DFT results

| Crystal | Case | Method | Remark | Result |
|---|---|---|---|---|
| ZnTe | P-on-Te substitution ($\mathrm{P_{Te}}$), lowest-energy structure taken separately for each charge | r2SCAN | not checked against measurements | isotropic principal value of the elastic dipole (positive if it expands the crystal) (charge -1, Fermi level at the valence band top) -6.7 eV |
| GaAs | pair made of an As-on-Ga antisite and a C-on-As substitution ($\mathrm{As_{Ga}}$–$\mathrm{C_{As}}$), lowest-energy structure taken separately for each charge | HSE06 | - | isotropic principal value of the elastic dipole (positive if it expands the crystal) (charge 0) -9.7 eV |
| GaP | Si-on-P substitution ($\mathrm{Si_{P}}$), lowest-energy structure taken separately for each charge | r2SCAN | not checked against measurements | isotropic principal value of the elastic dipole (positive if it expands the crystal) (charge -1, Fermi level at the valence band top) 2.0 eV |